DFT results

aqueous-phase reaction between H2O2 and GeF3(OSiH3) forming GeF3(OOH) and SiH3(OH), undissociated molecules at 1 mol/L in pure water, no explicit solvent
functional: r²SCAN-D4/SMD//B3LYP-D4
remark: checked against only a few measurements
reaction free energy at 25 °C: 22.9 kJ mol⁻¹

formation of CH3(NHCH3) and Si(OH)4 from Si(OH)3(N(CH3)2) and H2O in aqueous solution, undissociated molecules at 1 mol/L in pure water, no explicit solvent
functional: DLPNO-CCSD(T)/CBS//B3LYP-D4 plus ωB97M-V/SMD solvation
remark: checked against only a few measurements
reaction free energy at 25 °C: -62.4 kJ mol⁻¹

aqueous HF + Hf(NH2)3(NHHf(NH2)3) reaction that gives HfF(NH2)3 + Hf(NH2)4, undissociated molecules at 1 mol/L in pure water, no explicit solvent
functional: PBE0-D3(BJ)/SMD//B3LYP-D4
remark: checked against only a few measurements; the continuum hydrates HF too weakly
reaction free energy at 25 °C: -113.2 kJ mol⁻¹

aqueous-phase reaction between H2O2 and GeH4 forming H2O and GeH3(OH), undissociated molecules at 1 mol/L in pure water, no explicit solvent
functional: PBE0-D3(BJ)/SMD//B3LYP-D4
remark: checked against only a few measurements
reaction free energy at 25 °C: -351.0 kJ mol⁻¹

the aqueous reaction H2O + Ge(GeH3)3(SiH2OH) → SiH2(OH)2 + GeH(GeH3)3, undissociated molecules at 1 mol/L in pure water, no explicit solvent
functional: ωB97M-V/SMD//B3LYP-D4
remark: checked against only a few measurements
reaction free energy at 25 °C: -88.9 kJ mol⁻¹
electronic reaction energy ΔE: -69.6 kJ mol⁻¹

aqueous-phase reaction of H3PO4 with InCl2(SbH2)(H2O) to form P(O)(OH)2(OInCl2(H2O)) and SbH3, undissociated molecules at 1 mol/L in pure water, no explicit solvent
functional: LC-ωPBE-D3(BJ)/SMD//B3LYP-D4
remark: checked against only a few measurements
reaction free energy at 25 °C: 16.3 kJ mol⁻¹

aqueous-phase reaction between H2O and Si(GeH3)3(OSiH3) forming Si(OH)(GeH3)2(OSiH3) and GeH4, undissociated molecules at 1 mol/L in pure water, no explicit solvent
functional: r²SCAN-D4/SMD//B3LYP-D4
remark: checked against only a few measurements
reaction free energy at 25 °C: -81.2 kJ mol⁻¹

aqueous-phase reaction between H2O2 and SiH2(OH)(SiH2SiH3) forming H2O and SiH2(OH)(OSiH2SiH3), undissociated molecules at 1 mol/L in pure water, no explicit solvent
functional: ωB97M-V/C-PCM//B3LYP-D4
remark: checked against only a few measurements
reaction free energy at 25 °C: -525.7 kJ mol⁻¹

aqueous-phase reaction between H2O2 and GeH(SiH3)3 forming H2O and Ge(OH)(SiH3)3, undissociated molecules at 1 mol/L in pure water, no explicit solvent
functional: ωB97M-V/SMD//B3LYP-D4
remark: checked against only a few measurements
reaction free energy at 25 °C: -340.3 kJ mol⁻¹
electronic reaction energy ΔE: -356.9 kJ mol⁻¹

aqueous-phase reaction between HCl and Si(OH)(NHSiH3)3 forming SiH3(NH2) and SiCl(OH)(NHSiH3)2, undissociated molecules at 1 mol/L in pure water, no explicit solvent
functional: ωB97M-V/SMD//B3LYP-D4
remark: checked against only a few measurements
reaction free energy at 25 °C: -30.8 kJ mol⁻¹
electronic reaction energy ΔE: -28.3 kJ mol⁻¹

aqueous reaction H2O + [Si(OH)(BH3)(SiH3)2]⁻ → [Si(OH)2(BH3)(SiH3)]⁻ + SiH4, undissociated molecules at 1 mol/L in pure water, no explicit solvent
functional: LC-ωPBE-D3(BJ)/SMD//B3LYP-D4
remark: checked against only a few measurements
reaction free energy at 25 °C: -88.9 kJ mol⁻¹

aqueous HF + Zr(OH)3(OZrF(OH)2) reaction that gives ZrF2(OH)2 + Zr(OH)4, undissociated molecules at 1 mol/L in pure water, no explicit solvent
functional: PBE0-D3(BJ)/SMD//B3LYP-D4
remark: checked against only a few measurements; the continuum hydrates HF too weakly
reaction free energy at 25 °C: -43.3 kJ mol⁻¹